Calculations on Ti4NiGaN2 (P-6m2) with rSCAN yield a density of states within about 0.2 eV of the Fermi level of 0.693 states/eV per atom.
Calculations on hexagonal YCu₂Sb (P6₃/mmc) with hybrid DFT (HSE06) yield a density of states within about 0.2 eV of the Fermi level of 0.067 states/eV per atom.